[PET-MAD corrected by r2SCAN+U, by classical dynamics] CoYO3 (P21/m), element: O, temperature: 1200, vacancies: 2: log O-ion conductivity (or upper bound) at 1200 K with 2% O vacancies = -0.77 log₁₀ of S/cm, Arrhenius barrier E_act for O diffusion at a vacancy fraction of 2% on O sites, by MD with a DFT-corrected force field = 0.56 eV